Al1 Ba1 Ga1 Se6 Si1 (P1, No. 1)
functional: r2SCAN+D3(BJ)-ATM
remark: doubtful: it includes the strain energy of another functional's geometry
energy of mixing ΔE_mix (reference states: BaGa2SiSe6 and BaAl2SiSe6, both in space group P1): 1.203 meV atom⁻¹